formula, space group, case, functional, remark, result
hexagonal gallium nitride, -, "Ga vacancy defect (VGa), charge -2, spin 1/2, about Cs symmetry, nucleus: Ga with 4 N at 1.92 to 1.95 Å, 1.93 Å from the atom with the most spin", HSE06, -, ⁶⁹Ga nuclear quadrupole coupling eQV_zz/h -14.5 MHz; asymmetry parameter of the electric-field-gradient (EFG) tensor 0.54; spin density integrated over the atom's Voronoi cell -0.003 electrons; Ns↑ − Ns↓ in the atom's PAW sphere -0.005 electrons; Np↑ − Np↓ in the atom's PAW sphere -0.011 electrons; atomic d spin population ρd (PAW sphere) 0.011 electrons
wurtzite ZnO with Be on 33.3% of the cation sites, -, "stress-free, one quasi-random Zn32Be16O48 cell", HSE06, this method missed its lab check, calculated E_gap (counting any defect levels) 3.6 eV
low quartz (silica), -, "As dopant on a Si site complexed with an interstitial H atom (As_Si–Hᵢ), charge 0, C1 symmetry, atom: the defect's H, with 1 O as neighbours", r²SCAN, -, single-atom spring constant k_max along the stiffest direction with all other atoms clamped 44.7 eV/Å²; middle eigenvalue of the on-site force-constant matrix with all other atoms held fixed 2.93 eV/Å²; minimum principal value of the onsite force-constant tensor Φii (all other atoms clamped) 1.53 eV/Å²; EZP(H) − EZP(D) in the harmonic approximation 88 meV
gas-phase reaction AsMe2(NCO) → AsMe2 + NCO, -, -, PBE0-D3(BJ), not checked against measurements, bond strength as the dissociation enthalpy at T = 298 K 338.2 kJ mol⁻¹; reaction entropy at a temperature of 298 K and a pressure of 1 bar 162 J/(mol K)
the gas-phase dissociative ionization e⁻ + InH(OH2) → InH⁺ + H2O + 2 e⁻, -, -, ωB97M-V//ωB97X-D3(BJ), not checked against measurements, thermochemical threshold at 0 K 8.29 eV
reaction SiH2Cl2* → SiHCl2* + H* on Si-terminated ZrSi2(021) (axes c < a < b), -, -, RPBE//rev-vdW-DF2, not checked against measurements, ΔE_rxn (species adsorbed separately) -1.04 eV
bare Ru(0001), -, "ordered monolayer of the thiol C11H22S (R-SH → RS* + ½ H2, R = undec-10-enyl), 4.54 molecules per nm², 2 per cell", r2SCAN+rVV10 on rev-vdW-DF2 geometries, this kind of calculation missed its lab check; such changes were mostly too negative, work-function modification Δϕ due to the coating -1.65 eV
Ni₅Sb₂, C2/m, "r2SCAN-relaxed structure, b < c < a", r2SCAN + Boltzmann transport with a constant mean free path, not checked against measurements, "relative resistivity change in a transverse magnetic field (orbital effect, averaged over three axes, B times mean free path of 100 T nm) 3.8 %; relative resistivity change in a transverse magnetic field (orbital effect, averaged over three axes, B times mean free path of 1000 T nm) 74 %; longitudinal orbital magnetoresistance Δρ/ρ at Bℓ = 100 T nm, averaged over three axes 2.2 %; longitudinal orbital magnetoresistance Δρ/ρ at Bℓ = 1000 T nm, averaged over three axes 32 %"
K + Zn system (two neutral atoms in free space), -, minimum-energy electronic state among those found, scalar-relativistic r2SCAN, -, HOMO eigenvalue at an interatomic distance of 0.5 Å -3.47 eV; HOMO eigenvalue at an interatomic distance of 0.6 Å -3.05 eV; HOMO eigenvalue at an interatomic distance of 0.7 Å -2.60 eV; HOMO eigenvalue at an interatomic distance of 0.8 Å -2.53 eV; HOMO eigenvalue at an interatomic distance of 0.9 Å -2.55 eV; HOMO eigenvalue at an interatomic distance of 1 Å -2.56 eV
gaseous TeHEt, -, name: ethylhydridotellurium, r2SCAN-D4//ωB97X-D3(BJ), not checked against measurements, IE_v 8.16 eV; adiabatic ionization energy 8.13 eV; adiabatic electron affinity (AEA) with the anion as a loose complex of fragments 0.19 eV; vertical detachment energy (VDE) of the anion as a loosely bound fragment complex 2.10 eV
amorphous In-Ga-Zn oxide (In:Ga:Zn = 1:3:2), -, "O atom (bonded to 1 Ga and 3 Zn at 1.87 to 2.43 Å), defect-free, quenched sample 7", HSE06 on r2SCAN geometries, such values missed their lab check; a learned potential made the glass, C_Q (e²qQ/h) of ¹⁷O 3.08 MHz
β-Si₃N₄(0001) passivated by 6.0 NH₂ and 6.0 NH per nm², -, "etch step (*N)2SiF2 + CH2F2(g) → (*N)SiF3 + *N(CH2F) (CH2F2 breaking the Si-N back bond; once the site has reacted with 1 HF; the site also has a dative bond to *NH2), A = 1.50 nm² per surface cell", r2SCAN+rVV10, -, "ZPE correction to the activation energy from the adsorbed state -0.05 eV; zero-point contribution to the energy of the transition state above the separated reactants -0.02 eV; ZPE correction to the adsorption energy before reaction 0.03 eV; zero-point correction to ΔEr, infinitely separated reactants to product 0.08 eV"
P substituting for Al at the Σ9 (221)[1-10] symmetric tilt grain boundary in CsCl-type NiAl, -, one solute atom per 0.74 nm², r²SCAN, not checked against measurements, min E_seg vs. substitutional solute in bulk NiAl (E_seg < 0: segregation favored) -1.03 eV
O vacancy in amorphous In–Zn–O with a cation ratio In:Zn of 2:1, -, 168-atom model no. 7, HISS, a learned potential made the glass; not checked against measurements, "Ec − E(+2/0), lowest-energy site for each charge state -0.21 eV"
a-HfO₂ (6.7 OH/nm²), -, "reaction O-[C5H13O2Si]* + Hf(NMe2)4 → O-Hf(NMe2)3* + [C5H13O2Si]NMe2* (Hf(NMe2)4 = tetrakis(dimethylamido)hafnium) at a full inhibitor layer of trimethoxy(propyl)silane (bound by Si(nPr)(OMe)3 + H* → SiC5H13O2* + CH4O; 2.5 per nm²), 1.19 nm² surface unit cell, gas-phase pressure of 10 Pa", transition-state theory on HSE06-D3(BJ)//r2SCAN+rVV10, "not checked against measurements; from a constrained structure, not a true saddle; one patch of a glass that a learned potential made; the final products' energy is unknown; with estimated vibrations", "log10 of the net rate per site in s⁻¹ at 150 °C, ignoring competing reactions -45.3; log10 of the net rate per site in s⁻¹ at 250 °C, ignoring competing reactions -38.1; log10 of the net rate per site in s⁻¹ at 350 °C, ignoring competing reactions -33.2"
pristine Mo(110), -, "surface Mo atom (bonded to 10 Mo, and to O of the adsorbate; 0.1 Å above the adsorbate-free surface's top heavy atom; one of 2 alike) beside intact adsorbed iPrOH, surface coverage 0.89 nm⁻²", r2SCAN on r2SCAN+rVV10 geometries, -, "Bader charge on Mo in the ground state 0.10 e; Bader charge on Mo in the core-hole state, including the charge of the hole -0.32 e"
gaseous GaFI2, -, name: fluorodiiodogallium, r2SCAN-D4//ωB97X-D3(BJ), not checked against measurements, adiabatic ionization energy 9.71 eV; adiabatic electron affinity 2.14 eV
amorphous indium gallium zinc oxide with an atomic ratio of In:Ga:Zn = 1:1:2, -, "Ga atom (bonded to 4 O at 1.82 to 1.87 Å) (the higher in coupling of 2 such), sample 6, generated by quenching, no defect introduced", r2SCAN with semicore states, "such values missed their lab check; a learned potential made the glass; the sign means little, as η is near 1", ⁷¹Ga quadrupolar coupling constant C_Q 15.6 MHz
low-density amorphous InGaZnO₄ (4.75 g/cm³), -, "O atom (bonded to 2 In, 1 Ga and 1 Zn; 3.00 Å from the defect) at interstitial H (charge -1; as H on metal; nearest metals Ga at 1.7 Å, Zn at 1.7 Å, Zn at 3.4 Å, In at 3.6 Å and Zn at 3.6 Å)", r²SCAN, "not checked against measurements; a learned potential made the glass; usually not the lowest form at this charge; without the cell's charged background, about 0.2 eV higher per unit of positive charge; with the core hole its sign may differ", initial-state oxygen 1s core-electron binding energy minus its mean value in the film without defects -0.51 eV; change in the atom's initial-state O 1s binding energy on introducing the defect -0.46 eV
3C-silicon carbide, -, "interstitial La atom (Laᵢ), most stable configuration on the diffusion path", HSE06, not checked against measurements, "minimum principal component of the elastic dipole tensor, charge state +3, Fermi level at the valence band maximum (positive for expansion) 22.9 eV; elastic dipole P_mid (intermediate eigenvalue, positive for outward expansion of the crystal), charge +3, EF = VBM 41.2 eV; highest elastic dipole principal value for the defect with charge +3, Fermi level at the top of the valence band (expansion positive) 44.7 eV"
diamond cubic silicon, -, "substitutional Al dopant complexed with a substitutional Ga dopant (AlSi–GaSi), lowest-energy structure taken separately for each charge", HSE06, the pair may not be bound, charge-state transition level (-1/-2) referenced to the VBM 0.96 eV; pressure coefficient of the energy separation from the VBM up to the (-1/-2) level -4 meV/GPa; linear pressure coefficient of E_CBM − ε(-1/-2) -14 meV/GPa
Si-terminated fluorite NiSi2(111) under a thin melt-quenched TiN layer, -, "coverage 44 atoms/nm², average of 2 configurations, as-cut spacing of 0.78 Å between the top substrate layer and the next (Ni) layer, 151 Å² surface cell", PBEsol + Boltzmann transport, "the same calculation in r2SCAN missed its lab check on pure metals; a learned potential made the layer; so thin a layer can crystallize, which makes the result depend on the cell", surface diffuseness 1 − p (0 = fully specular) 0.772; (ρ − ρ_bulk)·d per surface of a thick film 21.87 μΩ cm nm
lone gallium atom on a free-standing one-layer 1T-HfS₂ membrane with one missing S atom in the top face, -, "adsorption minimum, atom coming from beneath the sheet", r2SCAN+rVV10, this method missed its lab check, atom height above the monolayer mid-plane -3.16 angstrom
atomic Si adsorbed on Si-terminated C54-TiSi2(111), -, -, rev-vdW-DF2, the surface itself rearranges, "minimum Si(ads)-Si(surf) bond distance 2.36 angstrom; shortest interfacial Si–Ti bond, adsorbate Si to surface Ti 2.71 angstrom"
reaction W(CH3NCH2)(N(CH3)2)* → W(N(CH3)2)* + CH3NCH2* on W(110), -, -, optB88-vdW//rev-vdW-DF2, this method puts whole depositions too far uphill, ΔE_rxn (species adsorbed separately) 0.66 eV
intermediate of the gas-phase ligand exchange Ti(N(CH3)2)4 + AlH3 → TiH(N(CH3)2)3 + AlH2(N(CH3)2), -, "singlet state, after bond formation but before bond cleavage", ωB97M-V//ωB97X-D3(BJ), not checked against measurements, enthalpy at 298 K with respect to the infinitely separated reactants -137.1 kJ mol⁻¹
a-Ta₂O₅ (4.7 OH/nm²), -, "reaction O-H* + MoOCl4 → O-MoCl4(OH)*, 1.27 nm² surface unit cell, gas-phase pressure of 10 Pa", transition-state theory on ωB97M-V//r2SCAN+rVV10, "r2SCAN+rVV10 missed its lab check on sticking probabilities; includes a surface proton's move; one patch of a glass that a learned potential made; the product can fall back, so it assumes a further step that takes 1 s; the slab has a lower form; with estimated vibrations", "log10 of the net rate per site in s⁻¹ at 150 °C, ignoring competing reactions -11.5; log10 of the net rate per site in s⁻¹ at 250 °C, ignoring competing reactions -9.4; log10 of the net rate per site in s⁻¹ at 350 °C, ignoring competing reactions -8.9; log10 of the net rate per site in s⁻¹ at 450 °C, ignoring competing reactions -9.5"
bcc vanadium, -, -, GGA-PBEsol, not checked against measurements, Sharvin conductance per unit area through the (001) plane 2.28 ×10¹⁵ S/m²; Sharvin conductance per unit area through the (110) plane 2.20 ×10¹⁵ S/m²; Sharvin conductance per unit area through the (111) plane 2.20 ×10¹⁵ S/m²; orientation-averaged ballistic conductance per unit area 2.22 ×10¹⁵ S/m²
Σ33 (225)[1-10] symmetric tilt grain boundary in rock-salt MgO, -, -, HSE06, "from thin grains and few k-points, so it can be tenths of an eV off; the two grains' band edges are offset, which narrows the gap", calculated band gap Eg 4.41 eV; topmost occupied level with respect to the bulk VBM 0.49 eV; lowest unoccupied state relative to the bulk CB minimum -1.60 eV
"free-standing ZrO₂ slab (parent phase: tetragonal P42/nmc, orientation: (001), cation layers: 6)", -, "indexing cell 3.6 × 3.6 × 5.2 Å, biaxial strain: -3%, adsorbates: none", HSE06 on r2SCAN+rVV10 geometries, not checked against measurements; the k-mesh can miss a band edge, "mean electron affinity χ of the two faces, referenced to the bulk conduction band minimum 2.93 eV"
aqueous half-reaction [RuF(OH)3(H2O)2] + H⁺ + e⁻ ⇌ [RuF(OH)2(H2O)3], -, -, ωB97M-V/SMD//B3LYP-D4 with 12 explicit outer waters, the method's mean absolute error on like measurements is 0.19 V, standard redox potential (vs. SHE) 1.05 V
α-Al₂O₃(0001) slab with a fluorinated surface holding 15.3 F per nm², -, "ligand transfer F* + NbCl5 → Cl* + NbFCl4, which hands Cl to a top Al atom (originally bonded to 3 O and 3 F), A = 1.37 nm² per surface cell", RPBE//r2SCAN+rVV10, r2SCAN+rVV10 missed its lab check on barriers; a surface atom is also pulled from its site; the products lie above the transition state; the saddle covers only part of the step, activation barrier relative to the adsorbed state 1.98 eV; transition-state energy relative to the separated reactants 2.33 eV